At the r2SCAN+rVV10 level, the band of the rock of CH3 bonded to N (the 3rd highest in wavenumber of 3 such; 4 modes per cell) at the reacting site after the step O-H* + HfCp(NMe2)3 → O-Hf(C5H5)(NMe2)2* + HNMe2 on α-cristobalite SiO$_{2}$(101) surface with 4.9 single silanol groups per nm² (1.6 nm² cell) (remark: the product may have lower forms) shows a share of the named motion in the band of 64 %.
According to r2SCAN on HSE06 geometries, Sr at the Hf position neighboring Ti at the Hf position in m-hafnium(IV) oxide (charge -1, spin 1/2, about C1 symmetry, nucleus: Hf with 7 O at 2.02 to 2.30 Å, 2.13 Å from the atom with the most spin) (remark: this charge is never the stable one) has a net spin on the atom (in its Voronoi cell) of -0.003 electrons.